DFT results

Task: estimate the r2SCAN+SOC result for the (001) facet of padmaite (BiPdSe) (12.8 Å thick).
Answer: computed energy band gap 0.00 eV
When bulk BiPdSe (P213) is measured, the band gap is 0 eV (a metal, no gap).

Task: estimate the MACE-MPA-0 (machine-learned potential) result for a neutral missing Y atom (V$_{\mathrm{Y}}$) (site 2 of 2) in Ge$_4$Ni$_7$Y$_3$ [C2/m, no. 12] (28-atom host supercell, chemical potentials taken from the elemental phases).
Answer: formation energy 3.73 eV

Q: What does HSE give for the (0001) facet of Mg$_3$Bi$_2$ (magnesium bismuthide) [R$\bar{3}$c, no. 167] (14.3 Å thick)?
A: The ionization energy is 5.37 eV.

Q: What does HSE give for the (11$\bar{2}$0) facet of GaLa$_2$Te [R$\bar{3}$m, no. 166] (10.8 Å thick)?
A: The computed energy band gap is 0.00 eV.

Task: estimate the GGA-PBEsol result for the (110) facet of PbSe$_2$Sr [P4/mmm, no. 123] (15.4 Å thick).
Answer: ionization energy 4.28 eV

Q: What does r²SCAN give for a neutral missing O atom (V$_{\mathrm{O}}$) in SrTiO$_3$ (STO) [R$\bar{3}$c, no. 167] (cell size N$_{atoms}$ = 40)?
A: The average outward breathing displacement of the defect's nearest neighbours is 0.068 Å and the largest displacement of a host atom is 0.110 Å.

Q: What does SevenNet-0 (machine-learned potential) give for GdPd$_2$Si$_2$ [Fmmm, no. 69]?
A: The K$_0$ is 125 GPa.

Q: What does GGA-PBEsol give for Y at the Nb position (Y$_{\mathrm{Nb}}$) in A15 niobium-germanium (substituted fraction x = 1/24)?
A: The ΔE$_{sub}$ is 1.18 eV.

Task: estimate the rev-vdW-DF2 result for the (001) facet of VW [P4/nmm, no. 129] (12.2 Å thick).
Answer: density of states N(E) averaged over approximately E$_F$ ± 0.2 eV 1.323 states/eV per atom

Q: What does r2SCAN+D3(BJ)+SOC give for Ir$_4$SiZn$_3$ [I4/mmm, no. 139]?
A: The density of states N(E) averaged over approximately E$_F$ ± 0.4 eV is 0.300 states/eV per atom.

Task: estimate the vdW-DF3-opt1 result for the (110) facet of Ir$_4$PtV$_5$ [P4/mmm, no. 123] (7.7 Å thick).
Answer: work function Φ 5.03 eV

Q: What does r²SCAN give for a (0001) slab of Ag$_4$Cu (~11 Å slab cut parallel to {111} of the cubic parent structure, with Li occupying the outermost Ag sites)?
A: The density of states N(E) averaged over approximately E$_F$ ± 0.2 eV is 0.353 states/eV per atom.

Q: What does r²SCAN give for Fe$_2$MnNi$_3$ [Amm2, no. 38]?
A: The net magnetization is 1.92 μB per atom.

Task: estimate the vdW-DF3-opt2 result for a neutral missing As atom (V$_{\mathrm{As}}$) (site 3 of 4) in As$_4$Ga$_3$In$_5$Sb$_4$ [P1, no. 1] (32-atom host supercell, chemical potentials taken from the elemental phases) (remark: doubtful: it includes the strain energy of another functional's geometry).
Answer: formation energy 1.50 eV

Q: What does optB88-vdW give for zeta′-Au$_5$Sn (remark: doubtful: the k-mesh, or the interpolation on it, may be too coarse)?
A: The density of states N(E) averaged over approximately E$_F$ ± 0.4 eV is 0.267 states/eV per atom.

Task: estimate the HSE result for the (110) surface of PdCrO4 [I41md] (6.7 Å film).
Answer: electron affinity χ 6.21 eV

Task: estimate the HSE result for the (110) facet of Ni$_5$V [C2/m, no. 12] (12.5 Å thick).
Answer: density of states N(E) averaged over approximately E$_F$ ± 0.2 eV 0.517 states/eV per atom

Q: What does GGA-PBEsol give for Al$_4$As$_7$Ga$_3$InSb [P1, no. 1]?
A: The effective mass of electrons is 0.05 m₀.

Q: What does HISS give for a (110) slab of MgMnPtRh (approx. thickness 9 Å, Li instead of the outermost Mg) (remark: doubtful)?
A: The work function Φ is 3.93 eV.

Task: estimate the HISS result for Si at the Ge position (Si$_{\mathrm{Ge}}$) (5-fold site) in Ge$_3$LaRu [I4mm, no. 107] (substituted fraction x = 1/15).
Answer: density of states N(E) averaged over approximately E$_F$ ± 0.4 eV 0.283 states/eV per atom

Q: What does GGA-PBEsol give for the (110) facet of C54 titanium disilicide (8.2 Å thick)?
A: The work function Φ is 4.06 eV.
When TiSi2 (Fddd) is measured, the work function is 4 eV (approximate mid-value of reported values).

Task: estimate the PBEsol+DMFT result for the (010) facet of As$_2$Ni$_3$Sb$_2$ [P2$_1$/c, no. 14] (6.4 Å thick).
Answer: maximum PM-phase persistent d-shell moment 0.125 μ_B, maximum equal-time d-shell moment 1.008 μ_B and quasi-particle mass in units of the bare band mass 1.218

Task: estimate the HSE result for the (100) facet of AlNi$_4$Zn [C2/m, no. 12] (7.6 Å thick).
Answer: density of states N(E) averaged over approximately E$_F$ ± 0.2 eV 0.612 states/eV per atom

Task: estimate the GGA-PBEsol result for Fe at the Si position (Fe$_{\mathrm{Si}}$) (9-fold site) in Pt$_2$Si (diplatinum silicide) [P31m, no. 157] (substituted fraction x = 1/9).
Answer: density of states N(E) averaged over approximately E$_F$ ± 0.4 eV 0.317 states/eV per atom, spin polarization P close to the Fermi level -1.68 %, total magnetization of the cell 4.355 μ_B and highest spin moment of any atom 3.195 μ_B